First-principles data

H2 on Al/Sc-terminated Al3Sc(111) with 6.0 preadsorbed I atoms/nm², slab area 1.16 × 10⁻¹⁴ cm² per cell / rev-vdW-DF2 / adsorbate H–H bond length: 0.75 angstrom